DFT results

Compound, Space group, Functional, Stiffness coefficient c45 [GPa], Stiffness coefficient c46 [GPa], Stiffness coefficient c56 [GPa]
C9H10EuN3O9, "P-1, #2", r²SCAN+rVV10, 3.0, -0.8, -0.4